- (0001) CrSi2-type NbGe₂ surface, 9.1 Å film: PBE+rVV10L (remark: doubtful: it includes the strain energy of another functional's geometry) surface energy γ 2.00 J/m²
- (111) cubic RuAg₂ surface in No. 225, 3.6 Å film: PET-OMat-S (machine-learned potential) surface energy γ 0.77 J/m²
- (010) orthorhombic Sc₂GaN₃ surface in No. 71, 6.8 Å film: GGA-PBE surface energy γ 0.95 J/m²
- (010) monoclinic Sn₃Ge₃SeS₂Te₃ surface in No. 8, 18.6 Å film: GGA-PBEsol surface energy γ 0.34 J/m²
- (001) rock-salt PbSe surface, 12.4 Å film: r²SCAN surface energy γ 0.20 J/m²
- (100) monoclinic Pd₅Cu₂ surface in No. 12, 5.5 Å film: MEAM (force field) surface energy γ 1.34 J/m²
- BiCuSeO in P4/nmm, (100) surface, 3.9 Å film: LDA+U (remark: doubtful: it includes the strain energy of another functional's geometry) surface energy γ 0.77 J/m²
- (112̄0) trigonal CGeSi₆ surface in No. 156, 3.7 Å film: PET-MAD-S 1.6 (machine-learned potential) surface energy γ 0.79 J/m²
- (010) orthorhombic FeNiGe₂ surface in No. 31, 5.5 Å film: PET-OMat-S (machine-learned potential) surface energy γ 1.76 J/m²
- (111) Pd surface, 13.7 Å film: MS2 (remark: doubtful: it includes the strain energy of another functional's geometry) surface energy γ 1.72 J/m²; vs lab value: Pd (fcc, Fm-3m): mean surface energy = 2.1 J/m²
- NiW in P4/mmm, (110) surface, 5.6 Å film: SevenNet-0 (machine-learned potential) surface energy γ 3.34 J/m²
- (010) monoclinic TaNbAsP surface in No. 7, 4.8 Å film: MACE-MPA-0 (machine-learned potential) surface energy γ 1.54 J/m²
- (0001) rhombohedral Fe₂O₃ surface in No. 167, 4.4 Å film: GGA-PBEsol (remark: doubtful) surface energy γ 1.18 J/m²; vs lab value: Fe2O3 (haematite, R-3c): mean surface energy = 1.357 J/m² (surface free energy in vacuo)
- (112̄0) rhombohedral CdSnSb₂ surface in No. 160, 4.6 Å film: PET-OMat-S (machine-learned potential) surface energy γ 0.28 J/m²
- (010) orthorhombic TiTaAl₄ surface in No. 38, 5.9 Å film: GGA-PBE surface energy γ 1.79 J/m²
- (112̄0) trigonal HgCd₂S₂Se surface in No. 156, 8.4 Å film: MACE-MPA-0 (machine-learned potential) surface energy γ 0.22 J/m²